First-principles data

| crystal | case | method | remark | mean S-Si bond length to the surface [Å] | mean net Bader charge of the largest adsorbed fragment per molecule [e] | change in the cell's dipole moment from the uninhibited surface (positive if its positive end points outward) [e Å] |
|---|---|---|---|---|---|---|
| amorphous Si3N4 with 4.3 NH2 and 4.3 NH per nm² | inhibitor layer of 1,2-ethanedithiol (bound by ethanedithiol + NH2* → C2H5S2* + NH3), 1.16 nm² cell, 0.9 molecules per nm² | r²SCAN+rVV10 | one patch of a glass that a learned potential made; the slab has a lower form; this layer may not form | 2.19 | -0.73 | -0.26 |